Relaxed structures from a DFT study of the aqueous equilibrium [CrO2(OH)2] + C6H8O7 ⇌ [CrO2(C6H7O7)(OH)] + H2O; ligand, in any protonation state: citrate

They can include metastable forms and fragments. Learned potentials proposed many of the starting structures.

A dissolved species (6 C, 1 Cr, 8 H and 10 O atoms, singlet), relaxed in B3LYP-D4 in a continuum of water:
25
pbc="F F F"
Cr 1.008 -2.157 -0.274
O 0.048 -0.836 0.323
C -0.408 0.437 -0.112
C -1.893 0.319 -0.521
C -2.263 -0.816 -1.467
O -2.98 -1.738 -1.118
O -1.813 -0.758 -2.713
C -0.334 1.383 1.113
C 0.921 1.26 1.941
O 2.046 1.087 1.481
O 0.702 1.383 3.235
C 0.482 0.948 -1.292
O 0.023 1.104 -2.416
O 1.742 1.184 -1.048
H -2.475 0.157 0.393
H -2.208 1.275 -0.965
H -0.405 2.431 0.775
H -1.196 1.191 1.762
O 1.257 -1.971 -1.807
O 2.563 -2.165 0.515
O 0.24 -3.494 0.006
H 1.981 1.094 -0.064
H 1.547 1.352 3.728
H -1.196 0.014 -2.815
H 2.614 -2.685 1.341

A dissolved species (6 C, 1 Cr, 8 H and 10 O atoms, singlet), relaxed in B3LYP-D4 in a continuum of water:
25
pbc="F F F"
Cr 3.015 -0.06 0.013
O 1.369 -0.77 0.014
C 0.136 -0.205 -0.336
C -0.088 1.156 0.373
C -0.123 1.052 1.871
O -1.209 0.81 2.492
O 0.914 1.209 2.592
C -0.927 -1.286 0.032
C -2.364 -0.829 -0.043
O -2.865 -0.034 0.752
O -3.052 -1.359 -1.028
C 0.052 0.042 -1.865
O 0.716 -0.87 -2.555
O -0.594 0.943 -2.356
H 0.721 1.84 0.088
H -1.032 1.601 0.038
H -0.734 -1.586 1.073
H -0.774 -2.159 -0.613
O 3.066 1.037 1.218
O 4.041 -1.255 0.256
O 3.28 0.648 -1.388
H 1.789 1.266 2.06
H -1.971 0.549 1.844
H -3.976 -1.034 -1.019
H 0.611 -0.706 -3.512

A dissolved species (6 C, 1 Cr, 8 H and 10 O atoms, singlet), relaxed in B3LYP-D4 in a continuum of water:
25
pbc="F F F"
Cr -2.016 -0.794 0.509
O -0.648 -0.035 -0.392
C 0.595 0.219 0.224
C 1.709 -0.559 -0.493
C 1.489 -2.051 -0.527
O 1.022 -2.698 0.392
O 1.895 -2.604 -1.67
C 0.925 1.716 0.147
C -0.108 2.609 0.796
O -0.774 2.286 1.759
O -0.248 3.836 0.287
C 0.427 -0.252 1.688
O -0.773 -0.75 1.904
O 1.291 -0.178 2.536
H 2.664 -0.385 0.03
H 1.818 -0.17 -1.514
H 1.882 1.903 0.664
H 1.068 1.992 -0.907
O -3.192 0 1.178
O -2.869 -0.467 -1.364
O -2.31 -2.333 0.46
H 1.786 -3.574 -1.624
H 0.318 3.981 -0.492
H -2.261 -0.727 -2.079
H -3.693 -0.964 -1.513

A dissolved species (6 C, 1 Cr, 8 H and 10 O atoms, singlet), relaxed in B3LYP-D4 in a continuum of water:
25
pbc="F F F"
Cr 2.193 -1.03 0.247
O 0.629 -0.856 -0.489
C -0.484 0.026 -0.48
C -0.355 1.174 0.525
C 0.764 2.143 0.221
O 1.411 2.132 -0.808
O 1.021 3.064 1.15
C -1.744 -0.823 -0.227
C -1.765 -1.576 1.084
O -0.913 -1.541 1.949
O -2.871 -2.318 1.187
C -0.624 0.593 -1.921
O 0.138 0.043 -2.851
O -1.436 1.453 -2.186
H -1.297 1.743 0.53
H -0.228 0.773 1.54
H -2.636 -0.179 -0.266
H -1.855 -1.564 -1.034
O 2.28 -0.142 1.531
O 3.417 -0.551 -0.899
O 2.435 -2.541 0.592
H -2.871 -2.793 2.04
H 0.454 2.971 1.936
H 3.598 0.41 -0.925
H 0.741 -0.614 -2.447

A dissolved species with 12 outer waters (6 C, 1 Cr, 32 H and 22 O atoms, singlet), relaxed in B3LYP-D4 in a continuum of water:
61
pbc="F F F"
Cr 1.118 -0.512 -1.552
O -0.612 -0.328 -1.718
C -1.696 0.336 -1.091
C -1.26 1.299 0.017
C -0.416 2.461 -0.457
O -0.37 2.79 -1.638
O 0.254 3.128 0.453
C -2.666 -0.738 -0.534
C -2.033 -1.516 0.601
O -1.083 -2.273 0.423
O -2.567 -1.286 1.779
C -2.447 1.095 -2.213
O -2.065 0.835 -3.449
O -3.374 1.843 -1.974
H -2.159 1.717 0.496
H -0.722 0.748 0.799
H -3.585 -0.245 -0.195
H -2.907 -1.439 -1.346
O 1.573 0.225 -0.249
O 1.879 0.179 -2.924
O 1.494 -2.039 -1.491
H -2.079 -1.808 2.527
H 0.223 2.725 1.403
H 2.014 1.2 -2.904
H -1.295 0.228 -3.428
O -3.707 3.913 -3.873
H -4.39 3.691 -4.524
H -3.711 3.165 -3.238
O -1.312 -2.518 3.656
H -1.436 -3.49 3.498
H -0.387 -2.341 3.367
O 2.315 0.359 2.822
H 3.037 0.649 2.198
H 2.737 0.289 3.692
O -1.653 -5.16 3.076
H -1.416 -5.755 3.803
H -1.011 -5.371 2.35
O 0.072 -5.633 1.01
H 0.944 -5.187 1.162
H 0.285 -6.57 0.887
O 3.109 3.297 -0.209
H 2.984 3.129 -1.165
H 2.193 3.352 0.122
O 2.107 2.734 -2.799
H 2.235 3.2 -3.64
H 1.203 2.97 -2.483
O 2.4 -4.242 1.443
H 2.916 -4.605 2.178
H 2.007 -3.402 1.792
O 0.289 2.151 2.808
H 1.05 1.511 2.849
H 0.489 2.839 3.461
O 4.24 1.188 1.115
H 3.847 1.933 0.591
H 4.406 0.487 0.467
O -1.115 3.545 -4.881
H -2.032 3.713 -4.565
H -0.911 2.669 -4.52
O 1.058 -2.03 2.283
H 0.434 -1.943 1.534
H 1.503 -1.157 2.397
